{"compound": "C2H2 adsorbed on Al-terminated θ-CuAl2(001) precovered with 13.7 O per nm²", "system": "1.46 nm² cell", "method": "RPBE//rev-vdW-DF2", "remark": "the same calculation in rev-vdW-DF2 missed its lab check on clean surfaces; the surface itself rearranges; the layer rearranges into a lower form than its reference; an adsorbed state may be short-lived; the layer has a lower arrangement that the search missed; may include a further rebuilding of the surface", "adsorption energy (negative if bound) [eV]": -0.33, "change in adsorption energy from the clean surface (positive if weaker) [eV]": 1.40}
{"compound": "bare RuAl(110)", "system": "C atom (bonded to H and 2 C, and to Ru of the surface; one of 2 alike) of intact adsorbed (benzene)(1,3-cyclohexadiene)ruthenium, coverage 1.00 per nm²", "method": "r2SCAN ΔSCF on r2SCAN+rVV10 geometries", "remark": "not checked against measurements; partly dissociated, with a bond stretched by over 18%; at best metastable, as a reacted form is lower", "core-level C 1s binding-energy shift (relative to C bonded to H, 2 C and Ru in gaseous Ru(C6H6)(chd), 1.41, 1.42 and 2.24 Å from its heavy neighbours, after adding the adsorbate-free surface's work function) [eV]": -1.33, "initial-state part of the C 1s shift (relative to C bonded to H, 2 C and Ru in gaseous Ru(C6H6)(chd), 1.41, 1.42 and 2.24 Å from its heavy neighbours, after adding the adsorbate-free surface's work function) [eV]": 0.96, "final-state (screening) part of the C 1s shift (relative to C bonded to H, 2 C and Ru in gaseous Ru(C6H6)(chd), 1.41, 1.42 and 2.24 Å from its heavy neighbours, after adding the adsorbate-free surface's work function) [eV]": -2.29}
{"compound": "HfCl4 adsorbed on Si(111), with one CH3 on each top Si atom", "system": "coverage 0.87 per nm², intact", "method": "r2SCAN+rVV10", "deformation energy of the surface [eV]": 0.00, "deformation energy of the adsorbate [eV]": 0.01, "interaction energy of the deformed adsorbate and surface [eV]": -0.40, "nonlocal dispersion term of the adsorption energy [eV]": -0.27, "zero-point energy change on adsorption [eV]": 0.01, "highest harmonic wavenumber of the adsorbate [cm-1]": 397}
{"compound": "gaseous ZrCl4", "system": "name: zirconium tetrachloride", "method": "ωB97X-D3(BJ)", "Hirshfeld charge on the Zr atom [e]": 0.63, "Hirshfeld charge on each Cl atom [e]": -0.16}
{"compound": "otherwise clean GaN(10-10), strained by −3.0% in its plane", "system": "reaction CH3* + H* → CH4(g) (recombinative desorption) at two bonded surface atoms (Ga-CH3 and N-H), 1.24 nm² cell", "method": "transition-state theory on HSE06-D3(BJ)//r2SCAN+rVV10", "remark": "r2SCAN+rVV10 missed its lab check on barriers", "log10 of the rate constant of crossing the barrier in s⁻¹ (700 °C)": 0.8, "log10 of the rate constant of crossing the barrier in s⁻¹ (900 °C)": 2.9, "log10 of the rate constant of crossing the barrier in s⁻¹ (1100 °C)": 4.4}
{"compound": "Cp/Si-terminated NbSi2(10-12)", "system": "slab area 1.53 × 10⁻¹⁴ cm² per cell", "method": "rev-vdW-DF2", "remark": "the surface itself rearranges", "work function (5.2 per nm²) [eV]": 4.04, "mean Bader charge per adsorbate (5.2 per nm²) [e]": -0.74, "work function (5.9 per nm²) [eV]": 3.95, "mean Bader charge per adsorbate (5.9 per nm²) [e]": -0.85}
{"compound": "RuCp2 adsorbed on fluorinated rutile TiO2(110), with 5.2 terminal F and 5.2 bridging F per nm²", "system": "adsorbed without dissociation, 0.87/nm²", "method": "r2SCAN+rVV10", "remark": "the gap nearly closes, so it's sensitive to the cell and method; the surface is metastable, as it has a lower form", "shortest nonbonded distance from adsorbate H to surface Ti [Å]": 3.48, "largest change in Ru-C bond length on adsorption [Å]": 0.010}
{"compound": "InPd2Y2", "space_group": "P4/mbm", "system": "r2SCAN lattice parameters and atomic positions", "method": "r2SCAN + Boltzmann transport with a constant relaxation time", "remark": "this method missed its lab check on Hall coefficients for a constant mean free path; a component's sign depends on the scattering that is assumed", "ordinary weak-field Hall coefficient at 295 K (negative if electron-like) (field along a) [×10⁻¹⁰ m³/C]": -0.348, "ordinary weak-field Hall coefficient at 295 K (negative if electron-like) (field along c) [×10⁻¹⁰ m³/C]": -5.04, "ordinary weak-field Hall coefficient at 295 K (negative if electron-like) (averaged over directions) [×10⁻¹⁰ m³/C]": -1.91}
{"compound": "O vacancy near the amorphous Al2O3/amorphous InGaZn4O7 interface", "system": "a-Al2O3 side, 5.1 Å from interface 2, site with 3 Al nearest neighbors", "method": "TASK", "remark": "one site in one model; shallow levels aren't counted; a lower structure may be missing", "stable charge across the gap of amorphous InGaZn4O7 [e]": 2}
{"compound": "single Bi atom on unsupported 1H-phase MoTe2 monolayer with one Mo atom removed", "method": "RPBE on r2SCAN+rVV10 geometries", "remark": "the same calculation in r2SCAN+rVV10 missed its lab check", "binding energy (at its deepest site, against the free atom, positive if bound) [eV]": 1.92, "energy relative to the free atom (at the transition state for passing through) [eV]": 0.19, "energy relative to an adatom on the pristine sheet (at its deepest site) [eV]": -1.92, "energy relative to an adatom on the pristine sheet (at the transition state for passing through) [eV]": 0.19}
{"compound": "fluorinated monoclinic HfO2(-111) surface (18.3 F/nm²)", "system": "O atom (bonded to Ru; one of 3 alike) of intact adsorbed RuO4, surface coverage 0.76 nm⁻²", "method": "PBEsol ΔSCF on r2SCAN+rVV10 geometries", "remark": "not checked against measurements; the surface is metastable, as it has a lower form; a bond of the surface opens; less sure, as electrons probably drifted into a level that the hole pulls down", "core-level O 1s binding-energy shift (relative to O bonded to Ru in gaseous RuO4) [eV]": -0.36}
{"compound": "the reaction cyclo[CH2CH2CH2CHCH]* → cyclo[CH2CH2CHCHCH]* + H* on Ru(10-15)", "method": "harmonic transition-state theory on RPBE//rev-vdW-DF2", "log10 of the forward rate constant in s⁻¹ (200 °C)": 11.4, "log10 of the forward rate constant in s⁻¹ (300 °C)": 11.7, "log10 of the forward rate constant in s⁻¹ (400 °C)": 12.0, "log10 of the backward rate constant in s⁻¹ (300 °C, per site at unit coverages)": 7.2, "log10 of the reaction probability per collision from the gas (300 °C)": 0.0}
{"compound": "Ruddlesden-Popper phase Sr3Ti2O7", "system": "(001) film coherently strained by -0.5% in plane, I4/mmm, undistorted RP cell frame with a ≤ b", "method": "PBEsol on r2SCAN+rVV10 geometries", "remark": "not checked against measurements", "mean Born effective charge of O along a [e]": -3.09, "mean Born effective charge of O along b [e]": -3.09, "mean Born effective charge of O along c [e]": -2.80}
{"compound": "Br–Ag pair (neutral atoms, isolated)", "system": "lowest state found, impact parameter b = 0, vs. Ecm", "method": "scalar-relativistic MP2", "remark": "not checked against measurements", "distance of closest approach (at 1 eV) [Å]": 1.818, "distance of closest approach (at 3 eV) [Å]": 1.741, "distance of closest approach (at 10 eV) [Å]": 1.584, "distance of closest approach (at 30 eV) [Å]": 1.378, "distance of closest approach (at 100 eV) [Å]": 1.124, "distance of closest approach (at 300 eV) [Å]": 0.899}
{"compound": "polar Pca2₁ orthorhombic Hf0.25Zr0.75O2", "system": "zero stress, single Zr24Hf8O64 SQS, single domain, axis 1 ∥ long axis, axis 3 ∥ P (fluorite reference)", "method": "DFT (LDA)", "remark": "not checked against measurements", "piezoelectric constant e33 [C/m²]": -1.69, "piezoelectric constant e31 [C/m²]": -1.22, "piezoelectric constant e32 [C/m²]": -1.62, "piezoelectric constant e15 [C/m²]": -0.18, "piezoelectric constant e24 [C/m²]": 0.76}
{"compound": "bare C54-TiSi2(001)", "system": "Pt atom (in C3H9Pt; bonded to 3 C, and to 2 Si and Ti of the surface) of reacted Pt(MeCp)Me3 (split into C3H9Pt (on Si and Ti) and C6H7 (on Ti)), coverage 0.64 per nm²", "method": "RPBE ΔSCF on r2SCAN+rVV10 geometries", "remark": "its lab check passed, but had no case like this; the thin slab distorts; the surface is metastable, as it has a lower form; its calibration, in a metal, may not carry over; other products may be lower; less sure for a transition metal in a compound", "core-level Pt 4f7/2 binding energy (from the Fermi level, calibrated to one measured line) [eV]": 72.87}
{"compound": "a-Si3N4 with an areal density of 4.3 per nm² for NH2 and 4.3 per nm² for NH", "system": "reaction HexSH → C6H13S* + H* (by S-H scission, opening one of the surface's Si-N bonds; HexSH = hexanethiol), 1.16 nm² of surface per supercell", "method": "ωB97M-V//r2SCAN+rVV10", "remark": "r2SCAN+rVV10 missed its lab check on barriers; its edge-sharing tetrahedra may be unusually reactive; one patch of a glass that a learned potential made; the slab has a lower form", "activation barrier (from the adsorbed state) [eV]": 0.88, "transition-state energy (relative to the separated reactants) [eV]": -0.02}
{"compound": "Cu", "space_group": "Fm-3m", "system": "N migration by the interstitial mechanism, at the highest saddle for diffusion in three dimensions, N next to 4 Cu", "method": "DFT (r2SCAN)", "shortest N-Cu distance [Å]": 1.81, "distance of N from the nearest ideal Cu site [Å]": 1.52, "length of N's hop [Å]": 1.53}
{"compound": "gas-phase dissociative ionization e⁻ + PH2(OiPr) → PH(OiPr) + H⁺ + 2 e⁻", "method": "PBE0-D3(BJ)//ωB97X-D3(BJ)", "remark": "not checked against measurements", "thermochemical threshold energy at 0 K [eV]": 16.76}
{"compound": "SiMe2(NMe2)2 adsorbed on bare rutile SnO2(110)", "system": "coverage 0.78 per nm², intact", "method": "r2SCAN+rVV10", "remark": "at best metastable, as a reacted form is lower in r2SCAN+rVV10", "deformation energy of the surface [eV]": 0.84, "deformation energy of the adsorbate [eV]": 1.12, "interaction energy of the deformed adsorbate and surface [eV]": -4.32, "nonlocal dispersion term of the adsorption energy [eV]": -0.87}
{"compound": "pristine CoSi2(111) terminated by a complete Si–Co–Si triple layer", "system": "N atom (bonded to 2 C and Si, and to Si of the surface; one of 2 alike) of intact adsorbed SiH(NMe2)3, surface coverage 0.91 nm⁻²", "method": "r2SCAN on r2SCAN+rVV10 geometries", "remark": "at best metastable, as a reacted form is lower", "Bader charge of N (ground state) [e]": -1.58}
{"compound": "amorphous InGaZnO4 (cooled at 3 K/ps)", "system": "O atom (bonded to 1 Ga and 2 Zn; 2.69 Å from the defect) at an O vacancy holding two H (charge 0; as two H on metals; the missing O was bonded to 2 In, 1 Ga and 1 Zn; nearest metals Ga at 1.7 Å, Zn at 2.0 Å, In at 2.2 Å, In at 2.6 Å and Zn at 3.3 Å)", "method": "LAK on r2SCAN geometries", "remark": "such values missed their lab check; a learned potential made the glass", "quadrupole coupling C_Q of ¹⁷O [MHz]": 5.47}
{"compound": "bare TiN(100)", "system": "reaction [C4H9O3P]H* + Hf(NMe2)4 → [C4H9O3P]Hf(NMe2)3* + HNMe2 (Hf(NMe2)4 = tetrakis(dimethylamido)hafnium) at a full inhibitor layer of butylphosphonic acid (bound by BuPO3H2 → PC4H10O3* + ½ H2; 5.6 per nm²), 1.78 nm² cell, gas at 10 Pa", "method": "transition-state theory on r2SCAN+rVV10", "remark": "not checked against measurements; from a constrained structure, not a true saddle; its electronic state is in doubt; the final products' energy is unknown; with estimated vibrations", "log10 of the net rate per site in s⁻¹, ignoring competing reactions (150 °C)": -77.6, "log10 of the net rate per site in s⁻¹, ignoring competing reactions (250 °C)": -64.2, "log10 of the net rate per site in s⁻¹, ignoring competing reactions (350 °C)": -55.0}
{"compound": "bilayer of α-In2Se3-type Ga2Se3 (fourfold side down) sliding from AbBcA BcCaB to AbBcA CaAbC stacking", "system": "atomic planes listed from the bottom, A/B/C for anions and a/b/c for cations", "method": "optB86b-vdW", "remark": "not checked against measurements; rough, as the gap is nearly or fully closed", "change in the electrostatic potential step (vacuum above minus below) [mV]": -5.0, "switchable 2D polarization (half the magnitude of the change in the vertical dipole per area) [pC/m]": 0.022}